First-principles data

We ran r2SCAN meta-GGA on LuScIn4S8 in C2/m (biaxial ε_∥ = -1%, (010) plane) and found that its maximum distance from S to its first-shell neighbors is 2.677 Å and its relative change in the (010) interplanar spacing is 1.166 %.